{"compound": "GdRh3B2", "space_group": "P6/mmm", "method": "DFT-PBE", "energy of formation [eV per atom]": -0.70}
{"compound": "Sr2MnAlAsO3", "space_group": "P4/nmm", "method": "DFT-r2SCAN", "cohesive energy [eV/atom]": 5.14}
{"compound": "NaAgBi2O4", "space_group": "C2", "method": "DFT-r2SCAN", "volume [Å³ per atom]": 15.8}
{"compound": "Cs4Hf5O12", "space_group": "P-3m1", "method": "r2SCANh", "net moment [μB per atom]": 0.00}
{"compound": "Ca2TeI2", "space_group": "R-3m", "method": "rev-vdW-DF2", "energy of formation [eV per atom]": -1.68}
{"compound": "Te2S", "space_group": "C2", "method": "diffusion Monte Carlo on cohesion (with LDA's fixed nodes)", "cohesive energy by diffusion Monte Carlo [eV per atom]": 2.43}
{"compound": "Sn2Mo3F13", "space_group": "P-1", "method": "DFT-PBE", "largest atomic moment [μB]": 1.60, "magnetisation [T]": 0.00, "lead of parallel spins over the best other order [meV per magnetic atom]": -137}
{"compound": "CuAuI2", "space_group": "Cmme", "method": "r2SCAN+rVV10", "energy of formation [eV per atom]": -0.09}